At the r2SCAN + spin-orbit coupling level, Y3Mg2VS8 (space group R-3m) shows a V orbital magnetic moment (spin quantization axis along [0.04 −0.04 1]) of -0.033 Bohr magnetons.
According to r2SCAN+rVV10, RbNaPdAs (rubidium sodium palladium arsenide) (space group P21/m) has a volume per atom of 26.0 A^3/atom.
At the r2SCAN meta-GGA level, the Mössbauer signal from 193Ir nuclei in ordered Ta2.5Nb2.5Ir (space group C2/m) shows a quadrupolar splitting for Ir of -1.98 mm/s, a main component V_zz of the EFG tensor at Ir of -12.7 ×10²¹ V/m² and an EFG asymmetry parameter η at the Ir site of 0.22.
At the HSE06 hybrid DFT level, a random substitutional alloy of Cd0.107Mg0.893SiAs2 (space group I-42d) shows a calculated E_g bowing factor of 0.08 eV.
According to DD-RSH-CAM, a C_Al center in TiSi2-type RuAl2 (remark: further charges may be stable) has a transition level ε(−/2−) measured from the VBM of 0.13 eV and a transition level ε(−/2−) measured down from the CBM of 0.24 eV.
According to r2SCAN meta-GGA, intermetallic Zr3Pt2CuAl3 (space group P-62m) has a main component V_zz of the EFG tensor at Pt of 17.8 ×10²¹ V/m² and an EFG asymmetry parameter η at the Pt site of 0.00.
At the r2SCAN + spin-orbit coupling level, intermetallic La2MnIr3 (space group R-3m) shows a MAE/V of 1.30 MJ/m³.
At the r2SCAN meta-GGA level, Hf2AgAu3 (space group P4mm) shows a main component V_zz of the EFG tensor at Ag of 0.75 ×10²¹ V/m².
According to r2SCAN meta-GGA, Ba6AgAu2P (space group R3) has a total density of states (TDOS) at E_F of 0.56 per eV per atom and an unrenormalized Sommerfeld coefficient γ_0 of 13.2 mJ/(mol K²).
At the r2SCAN + spin-orbit coupling level, NaTl3Mn2Cl8 (sodium thallium manganese chloride) (space group P-3m1) shows a MAE/V of 0.0063 MJ/m³ and an E_MAE of 0.0078 meV per magnetic atom.
At the r2SCAN meta-GGA level, the Mössbauer signal from 197Au nuclei in intermetallic RhAuZn2 (space group I4/mmm) shows a quadrupolar splitting for Au of 2.04 mm/s, a main component V_zz of the EFG tensor at Au of 19.2 ×10²¹ V/m² and an EFG asymmetry parameter η at the Au site of 0.00.
At the r2SCAN+rVV10 level, a chalcopyrite MgGeAs2 (001)/cubic Ge (100) junction, fit 3 shows a W_sep of 1.30 J/m² and an interface dipole of 0.13 eV.
According to r2SCAN + spin-orbit coupling, p-type carriers in La2Te4O11 (space group C2/c) has a peak thermoelectric power factor per relaxation time at 300 K of 5.1 ×10¹⁰ W/(m K² s), a peak thermoelectric power factor per relaxation time at 600 K of 8.2 ×10¹⁰ W/(m K² s) and a peak thermoelectric power factor per relaxation time at 900 K of 10 ×10¹⁰ W/(m K² s).
At the G0W0@PBE level, tetragonal LaOCl (space group P4/nmm) (on the r2SCAN structure) shows a calculated E_gap of 6.30 eV.
According to r2SCAN + spin-orbit coupling, Ni12ZnSi3 (nickel zinc silicide) (space group P4/mmm) has a MAE/V of -0.050 MJ/m³ and an E_MAE of -0.010 meV per magnetic atom.
At the r2SCAN with HSE06 band edges level, a K_Ba center in BaIn2O4 (barium indium oxide) (space group P21/m) (in the growth regime where the defect forms most readily) (remark: further charges may be stable) shows a formation energy (E_F = E_g/2) of 0.67 eV.